Computed values

[r²SCAN+rVV10] rhombohedral Tl2S (thallium sulfide) (R-3m, No. 166): bulk modulus B0 = 21 GPa
[PBE] K2PtAs2 (Cmmm): magnetization M = 0.00 Bohr magnetons per atom
[r2SCAN] tetragonal intermetallic HfPt2 (I4/mmm, No. 139): ρ = 18.33 g/cm3, E_hull (compound itself excluded from the hull) = 66 meV atom⁻¹, cohesive energy of the solid = 7.02 eV per atom, D(EF) = 0.51 per eV per atom
[PBE] trigonal Li2V5F12 (lithium vanadium fluoride) (P312, No. 149): ρ = 3.65 g/cm3, E_hull (compound itself excluded from the hull) = 133 meV atom⁻¹, cohesive energy of the solid = 4.84 eV per atom
[r²SCAN+rVV10] HfCl3 (Pmmn): calculated energy band gap = 0.23 eV
[r2SCAN] Gd4Pd9Sn3 (Pm-3m) (remark: the magnetic order is undecided): largest local moment = 7.05 μB, spontaneous magnetization = 0.55 T, absolute spin polarisation at the Fermi level = 1 %
[r²SCAN+U] triclinic Pb2V5O8(PO4)3 (P1, No. 1): ΔEf = -2.35 eV per atom
[r2SCAN] tetragonal intermetallic Pt2Be (I4/mmm, No. 139): ΔEf = -0.59 eV per atom